When the gas-phase reaction Hf(CH3)2Cp2 + SiH3OH → Hf(OSiH3)(CH3)2Cp + CpH (second reactant: a molecular model of a lone silanol, in its smallest model; surface modeled: silica) is calculated with ωB97M-V//ωB97X-D3(BJ) (remark: not checked against measurements), the ΔG of reaction at 100 °C and 1 bar is -19.4 kJ mol⁻¹, the ΔG of reaction at 200 °C and 1 bar is -22.1 kJ mol⁻¹, the ΔG of reaction at 300 °C and 1 bar is -24.5 kJ mol⁻¹ and the ΔG of reaction at 400 °C and 1 bar is -26.7 kJ mol⁻¹.